First-principles data

Compound; Space group; Case; Theory; Remark; Result
gaseous In(O2CH)3; -; name: tris(formato)indium; ωB97X-D3(BJ); -; "net Hirshfeld charge on the In atom 0.77 e; Hirshfeld charge on each formato ligand -0.26 e"
Be dopant on the Hf site at the 180° (010) domain wall in orthorhombic Pca2_1 Hf₀.₅Zr₀.₅O₂; -; with the tetragonal pattern reversed and the polar layers in register, which is locally Pbca, cations ordered in planes that alternate along c, charge -2, defect at (0, 0, 0) of the non-polar parent's cell, one defect per 53 Å² of wall; LDA on r2SCAN+rVV10 geometries; "not checked against measurements; the two domains differ here, though by symmetry they shouldn't; uncorrected for its images' field, which can attract the wall"; "defect–domain-wall binding energy (positive = attractive) -0.018 eV; magnitude of the defect energy difference between the two domains 0.027 eV"
TiN (titanium nitride); Fm-3m; migration of the copper interstitial; DFT-r2SCAN; not checked against measurements; "barrier to long-range 3D migration 1.20 eV; dissolution energy of Cu at the rate-limiting saddle point (reference: bulk copper) 8.93 eV"
gas-phase reaction Rh(C5Me5)(CO)2 → Rh(CO)2 + C5Me5; -; -; ωB97M(2)//PBE0-D3(BJ); "not checked against measurements; far from the other functionals"; BDE at 298 K 408.8 kJ/mol
gaseous CHCl; -; name: chloromethylene; PBE0-D3(BJ)//ωB97X-D3(BJ); a ground state's spin is unsure; ΔE_elec(triplet − singlet) -0.04 eV
a-SiO₂ (4.1 OH/nm²); -; "C atom (in a molecule with no bond to the surface; bonded to H and 2 N; C-N 1.32 to 1.36 Å) of intact adsorbed 1,2,4-triazole, coverage 0.69 per nm²"; r2SCAN ΔSCF on r2SCAN+rVV10 geometries; "its lab check passed, but had no case like this; one small patch, and a learned potential made the glass; the surface is metastable, as it has a lower form"; C 1s binding energy (referenced to the vacuum level of the adsorbate-free surface, calibrated to one measured line) 292.35 eV
β-Si₃N₄(0001) surface with 6.0 NH₂ and 6.0 NH groups per nm²; -; "Zr atom (in C4H14N3Zr; bonded to 3 N, and to 2 N of the surface) of the adsorbed product of the step N-Zr(NMe2)3* + NH3 → N-Zr(NH2)(NMe2)2* + HNMe2 (earlier: Zr(NMe2)4 binds at N-H and loses NMe2 as HNMe2), coverage 0.67 per nm²"; r2SCAN ΔSCF on r2SCAN+rVV10 geometries; "not checked against measurements; the product may have lower forms; less sure for a transition metal in a compound"; "core-level Zr 3d5/2 binding-energy shift (relative to Zr bonded to 4 N in gaseous Zr(NMe2)4) -1.04 eV; initial-state part of the Zr 3d5/2 shift (relative to Zr bonded to 4 N in gaseous Zr(NMe2)4) -0.24 eV; final-state (screening) part of the Zr 3d5/2 shift (relative to Zr bonded to 4 N in gaseous Zr(NMe2)4) -0.80 eV"
cleavage of fluorine from surface-bound SiFN(CH₃)₂, with SiN(CH₃)₂ and F both staying adsorbed, on TaSi₂(10-12) terminated by silicon; -; -; rev-vdW-DF2; -; "Si-F bond length in the transition state (breaking bond) 1.79 Å; ν_imag of the transition state (magnitude, slab frozen) 108 1/cm; transition-state net Bader charge of the adsorbate -0.49 e; ZPVE correction to the forward barrier height -0.06 eV"
a-HfO₂ (6.7 OH/nm²); -; "reaction Hf(NMe2)4 → HfC8H24N4(H)* (in which the surface's O-H bond parts, with what it took from the surface in brackets; Hf(NMe2)4 = tetrakis(dimethylamido)hafnium) at a full inhibitor layer of chlorotrimethylsilane (bound by SiMe3Cl + H* → SiC3H9* + HCl; 2.5 per nm²), less one molecule per cell,, 1.19 nm² cell, gas at 10 Pa"; transition-state theory on ωB97M-V//r2SCAN+rVV10; "not checked against measurements; one patch of a glass that a learned potential made; with estimated vibrations"; log10 of the forward rate constant from the adsorbed state (s⁻¹) at 250 °C 7.2
a-Al₂O₃ (7.2 OH/nm²); -; reaction acetone → acetone* (bound by its C and its O), 1.11 nm² cell; HSE06-D3(BJ)//r2SCAN+rVV10; "r2SCAN+rVV10 missed its lab check on barriers; a lower path may exist; includes a surface proton's move; one patch of a glass that a learned potential made; the slab has a lower form"; transition-state energy relative to the adsorbed state 1.15 eV
wurtzite ZnO; P63mc; Sn on Zn's site next to Sn on Zn's site, charge +2, atom: O with 2 Zn at 1.99 to 2.01 Å and 2 Sn at 2.15 Å, 2.1 Å from the defect; r2SCAN ΔSCF; such values missed their lab check; "ΔEB(O 1s) relative to the perfect crystal 0.80 eV; O 1s BE shift due to initial-state effects, relative to the perfect lattice 1.33 eV; ΔEB(O 1s) due to final-state effects (vs. the pristine host) -0.53 eV"
indium gallium oxide (amorphous, 1 In per 5 Ga); -; "H atom (neighbours Ga at 2.07 Å (which has 5 O), Ga at 2.07 Å (4 O); nearest O at 2.23 and 2.26 Å) with the most spin in its sphere at interstitial H (charge 0; as H on metal; nearest metals Ga at 2.1 Å, Ga at 2.1 Å, Ga at 2.6 Å, Ga at 3.0 Å and Ga at 3.1 Å)"; DFT-r2SCAN; "a learned potential made the glass; this form is never the stable one in HSE06"; "isotropic part of the ¹H hyperfine tensor 1201 MHz; A_min(¹H) (hyperfine principal value of smallest magnitude) 1195 MHz; principal ¹H hyperfine coupling constant of intermediate magnitude 1202 MHz; ¹H hyperfine coupling tensor principal component (largest in magnitude) 1206 MHz"
W₅Si₃ (tungsten silicide); I4/mcm; 0.2 at.% excess Si; r2SCAN + transition-state theory with r2SCAN vibrations; "this method missed its lab check on diffusion in compounds; leaves out a mechanism that could be faster; a lower path may exist"; "activation energy for net-transport (non-tracer) diffusion of whole formula units along the c axis at 300 °C 3.00 eV; lg(D∥c/(cm²/s)) for net, non-tracer transport of complete formula units, T = 100 °C -42.9; lg(D∥c/(cm²/s)) for net, non-tracer transport of complete formula units, T = 300 °C -28.8; lg(D∥c/(cm²/s)) for net, non-tracer transport of complete formula units, T = 400 °C -24.9; pre-exponential term of the formula-unit diffusion coefficient for net transport in the c direction (not a tracer diffusivity) 0.004 cm²/s; ΔV* of the net-transport diffusivity of whole formula units (not tracer), along c 0.01 atomic volumes"
P21/c monoclinic phase of HfO₂ with Ti dopants occupying 18.8% of cation sites; -; stress-free, one quasi-random Hf26Ti6O64 cell; r2SCAN+rVV10; -; "average clamped static dielectric constant 20.4; lowest principal clamped static permittivity ε^S 15.9; median principal value of the static relative permittivity tensor, constant strain 21.3; largest principal static dielectric constant at fixed strain 24.0"
CH₃CH₂OH(a) → CH₂CH₂OH(a) + H(a) on the Ru(0001) facet; -; -; harmonic transition-state theory on r2SCAN+rVV10//rev-vdW-DF2; the same calculation in rev-vdW-DF2 missed its lab check on barriers; "log10 of the rate constant of the forward reaction in s⁻¹ at 200 °C 7.4; log10 of the rate constant of the forward reaction in s⁻¹ at 300 °C 8.2; log10 of the rate constant of the forward reaction in s⁻¹ at 400 °C 8.7; common logarithm of the rate constant of the back reaction in s⁻¹ per site, at 300 °C and unit coverages 5.0; log10 of the reactive sticking probability at 300 °C -0.1"
Al₂SiO₅ in the amorphous state; -; one Ar atom, at one cell's bottleneck, in a ring of 4 Al, 2 Si and 6 O atoms, centred 1.58 Å from the nearest atom of the undisturbed glass, closest contact Ar to O 2.51 Å, at the transition state; r2SCAN+rVV10; "a learned potential made the glass; bonds of the glass change"; "Ar Bader charge -0.06 e; maximum atomic displacement of the glass 0.99 Å; glass-network distortion energy ΔE_dist 1.85 eV"
gaseous LaCp2; -; name: bis(cyclopentadienyl)lanthanum; B2GP-PLYP-D3(BJ)//ωB97X-D3(BJ); "not checked against measurements; a ground state's spin is unsure"; adiabatic electron affinity (EA_a) 0.44 eV
SiGe (F-43m) with Al on 3.12% of the Si sites (7.3×10²⁰ cm⁻³); -; ordered alloy, periodic array of neutral dopants, at the undoped r2SCAN lattice, no spin-orbit coupling; HSE06 on r2SCAN geometries; not checked against measurements; "EF depth below EV (undoped host in the RBA, same hole density p) 0.291 eV; DOS(EF) of the pristine host under equivalent rigid-band hole doping 4e+21 per eV per cm³"
gas-phase dissociative electron attachment e⁻ + WF5(NEtMe) → WF5 + NEtMe⁻; -; -; PBE0-D3(BJ)//ωB97X-D3(BJ); not checked against measurements; thermodynamic threshold energy at 0 K 2.54 eV
Cl-covered W(110) (3.5 Cl atoms per nm² on the terrace); -; etch step *WO2Cl + *Cl → WO2Cl2(g) (the W is an adatom, and takes Cl from the terrace), 1.13 nm² cell; rev-vdW-DF2//r2SCAN+rVV10; not checked against measurements; "ΔE to the separated products 4.69 eV; ΔE_rxn (to adsorbed products) 0.35 eV; energy change on desorption of the gaseous product 4.34 eV"
Cu(100) (clean surface); -; ordered monolayer of the thiol C4H10S (R-SH → RS* + ½ H2, R = butyl); rev-vdW-DF2; "not checked against measurements; without the metal adatoms that real thiolates bind; a small difference, which magnifies errors"; "grafting energy per additional molecule between grafting densities of 3.94 and 4.51 nm⁻² (negative = favourable) -1.6 eV; grafting energy per additional molecule between grafting densities of 4.51 and 5.26 nm⁻² (negative = favourable) -1.4 eV"
bare (110) face of molybdenum; -; "reaction Mo(C6H6)2 → C12H11Mo* + H* (by C-H scission) at a full inhibitor layer of butanethiol (bound by BuSH → C4H9S* + ½ H2; 5.9 per nm²), less one molecule per cell,, 1.54 nm² cell, gas at 10 Pa"; transition-state theory on rev-vdW-DF2//r2SCAN+rVV10; "not checked against measurements; a spectator ligand has slipped on or left its metal; a structure isn't fully relaxed; assumes that the H is carried off; with estimated vibrations"; "base-10 logarithm of the per-site net rate in s⁻¹ at 150 °C, assuming no competing reactions -31.6; base-10 logarithm of the per-site net rate in s⁻¹ at 250 °C, assuming no competing reactions -25.7; base-10 logarithm of the per-site net rate in s⁻¹ at 350 °C, assuming no competing reactions -21.7"
bare Rh(111); -; "surface Rh atom (bonded to 9 Rh, and to Co of the adsorbate; level with the adsorbate-free surface's top heavy atom) beside the adsorbed product of the step CoCp(CO)2 → Co(C5H5)(CO)* + CO*, coverage 1.01 per nm²"; RPBE ΔSCF on r2SCAN+rVV10 geometries; "its lab check passed, but had no case like this; the product may have lower forms"; "Rh 3d5/2 binding energy (referenced to the Fermi level, calibrated to one measured line) 307.04 eV; Rh 3d5/2 BE shift from the substrate signal -0.18 eV"
Si₂N₂O; Cmc2₁; boron-for-silicon substitution (B_{Si}), charge 0, spin 1/2, about C1 symmetry, nucleus: N with 3 Si at 1.71 to 1.75 Å, 2.83 Å from the atom with the most spin; DD-PBE0 on HSE06 geometries; -; "¹⁴N Fermi contact hyperfine constant 3.67 MHz; axial part b of the ¹⁴N hyperfine interaction (A∥ = a_iso + 2b) 1.68 MHz; quadrupolar coupling constant CQ for nitrogen-14 -2.22 MHz; ∫(ρ↑ − ρ↓) dV over the atom's Voronoi cell 0.028 electrons"